First-principles data

## MoRhTaW in P4mm
DFT-PBEsol results
density of states N(E) averaged over approximately E_F ± 0.2 eV: 0.907 states/eV per atom
average electron speed at the Fermi level: 3.472 10⁵ m/s
modulus of rigidity (Hill average): 91.83 GPa
Hill-averaged Young's modulus: 247.6 GPa
elastic constant C11: 375.1 GPa
elastic constant C12: 242.1 GPa

## CCrFe2Sn in P4/mmm
r2SCAN+rVV10 results
density of states N(E) averaged over approximately E_F ± 0.2 eV: 0.659 states/eV per atom
spin polarization near E_F: -23.99 %
maximum spin magnetic moment on a single atom: 2.523 μB

## HfCo2Ga in Fm-3m
TPSS results
density of states N(E) averaged over approximately E_F ± 0.2 eV: 0.349 states/eV per atom
average electron speed at the Fermi level: 3.815 10⁵ m/s
spin polarization near E_F: 92.54 %
maximum spin magnetic moment on a single atom: 0.605 μB

## C4VZr3 in Cmmm, on the lattice of Zr3TaC4
DFT-HSE06 results
density of states N(E) averaged over approximately E_F ± 0.2 eV: 0.244 states/eV per atom

## CaPtPb2O6 in Cmmm, at 7.5 GPa
r2SCAN+SOC results
density of states N(E) averaged over approximately E_F ± 0.2 eV: 0.121 states/eV per atom

## Zr4GaO2S in P-6m2
DFT-r2SCAN results
density of states N(E) averaged over approximately E_F ± 0.2 eV: 0.502 states/eV per atom

## CuFePd2 in P4/mmm, +1.5% uniaxial strain along [001], other dimensions held
DFT-r2SCAN results
density of states N(E) averaged over approximately E_F ± 0.2 eV: 0.573 states/eV per atom
average electron speed at the Fermi level: 5.109 10⁵ m/s
spin polarization near E_F: -55.22 %
maximum spin magnetic moment on a single atom: 3.372 μB

## Ag4ScTa3 in I4mm
rev-vdW-DF2 results
density of states N(E) averaged over approximately E_F ± 0.2 eV: 0.623 states/eV per atom

## Pd3Si in Pm-3m, on the lattice of Ni3Si
DFT-PBEsol results
density of states N(E) averaged over approximately E_F ± 0.2 eV: 0.252 states/eV per atom
average electron speed at the Fermi level: 3.450 10⁵ m/s

## CoMoNb2 in P4/mmm, +3.6% uniaxial strain along [001], other dimensions held
DFT-PBEsol results
density of states N(E) averaged over approximately E_F ± 0.2 eV: 0.885 states/eV per atom
average electron speed at the Fermi level: 2.966 10⁵ m/s
spin polarization near E_F: 19.42 %
maximum spin magnetic moment on a single atom: 1.074 μB
E_strained − E_unstrained: 17.87 meV/atom
uniaxial stress (+ tensile, − compressive): 10.08 GPa

## 2H-Se2Ta in P63/mmc
rev-vdW-DF2 results
density of states N(E) averaged over approximately E_F ± 0.2 eV: 0.832 states/eV per atom

## CuInY in P63/mmc
DFT-HSE06 results
density of states N(E) averaged over approximately E_F ± 0.2 eV: 0.477 states/eV per atom
modulus of rigidity (Hill average): 43.63 GPa
Hill-averaged Young's modulus: 108.7 GPa
elastic constant C11: 147.8 GPa
elastic constant C12: 56.94 GPa
elastic constant C13: 41.30 GPa

## AgZnZr in I4mm
mBEEF results
density of states N(E) averaged over approximately E_F ± 0.2 eV: 0.846 states/eV per atom
average electron speed at the Fermi level: 4.323 10⁵ m/s

## BiO2Y2 in I4/mmm
SCAN+rVV10 results
density of states N(E) averaged over approximately E_F ± 0.2 eV: 0.114 states/eV per atom

## HfNbSi in Ima2
DFT (LDA) results
density of states N(E) averaged over approximately E_F ± 0.2 eV: 0.594 states/eV per atom

## AlAs2In3Sb2 in R3m, +1.2% biaxial strain in the (0001) plane
DFT-PBEsol results
density of states N(E) averaged over approximately E_F ± 0.2 eV: 0.041 states/eV per atom
E_strained − E_unstrained: 2.647 meV/atom
average in-plane normal stress (+ tensile, − compressive): 1.163 GPa

## N2NbZr in Pmmn
DFT-HSE06 results
density of states N(E) averaged over approximately E_F ± 0.2 eV: 0.352 states/eV per atom

## NbTa2W3 in P4/mmm
r2SCAN+SOC results
density of states N(E) averaged over approximately E_F ± 0.2 eV: 0.744 states/eV per atom

## CrNb5 in Cmmm
DFT-HSE06 results
density of states N(E) averaged over approximately E_F ± 0.2 eV: 0.966 states/eV per atom

## CaGa4La in Imm2
r2SCAN+SOC results
density of states N(E) averaged over approximately E_F ± 0.2 eV: 0.433 states/eV per atom

## CuTiZr in P4/nmm
DFT-r2SCAN results
density of states N(E) averaged over approximately E_F ± 0.2 eV: 0.622 states/eV per atom
direction-averaged Drude plasma frequency: 3.529 eV
Drude ħω_p (ab-plane component): 3.840 eV
Drude ħω_p (c-axis component): 2.806 eV
direction-averaged resistivity scaling figure of merit (ρ_0λ): 15.17 10⁻¹⁶ Ω m²
resistivity–mean free path product in the basal plane: 12.89 10⁻¹⁶ Ω m²

## GaLa4PS2 in P2/m, on the lattice of Y4GaPS2
DFT-r2SCAN results
density of states N(E) averaged over approximately E_F ± 0.2 eV: 0.341 states/eV per atom

## FeNb2 in P-3m1, on the lattice of Nb2Ru
SCAN+rVV10 results
density of states N(E) averaged over approximately E_F ± 0.2 eV: 0.880 states/eV per atom
spin polarization near E_F: 13.19 %
maximum spin magnetic moment on a single atom: 2.216 μB

## C4V3W in Amm2
DFT-r2SCAN results
density of states N(E) averaged over approximately E_F ± 0.2 eV: 0.710 states/eV per atom